Calculations on O on C's site in 4H-SiC (P63mc) (4H polytype, hexagonal (h) C site, charge +2) with HSE06 yield a distance from O to Si (the 3 nearest Si) of 1.99 Å, a stretching force constant between O and Si (the 3 nearest Si) of -2.1 eV/Å², a distance from O to Si (the 4th nearest Si) of 2.02 Å and a stretching force constant between O and Si (the 4th nearest Si) of -2.6 eV/Å².